formula, symmetry, case, theory, remark, result
Zr3Ga4, Immm, -, r²SCAN, -, lattice constant a 3.822 Å; lattice constant b 3.910 Å; lattice constant c 17.46 Å; density 7.035 g/cm³; mean distance to the nearest neighbour 2.588 Å; shortest distance from Zr to its first shell of neighbours 2.798 Å
trigonal In5AlP5Sb, No. 156, -, PET-OMAD-S (machine-learned potential), -, volume 26 Å³/atom
tetragonal Sc5IrIn4, No. 123, -, vdW-DF-C09, doubtful: it includes the strain energy of another functional's geometry, formation energy -0.6 eV/atom
cubic Pd2MnGa, No. 225, using the Co2MnGa cell parameters, rVV10, -, magnetic moment 0.9 μB/atom